* (101) surface of α-cristobalite SiO2 with 4.9 Q³ silanols/nm², band of the Hf-O stretch of O bonded to Hf and O (mixed with the bend of OH bonded to Hf and Si; 2 modes per cell) at the reacting site after the step O-HfCl3* + H2O2 → O-HfCl2(OOH)* + HCl (earlier: HfCl4 binds at O-H and loses Cl as HCl), 1.6 nm² surface cell: r2SCAN+rVV10 (remark: such values missed their lab check in r2SCAN+rVV10; the product may have lower forms; less sure, as it couples to atoms that were held) ω_harm (intensity-weighted mean) 514 cm-1, harmonic wavenumber ν̃ of the deuterated analogue (D instead of H) 463 cm-1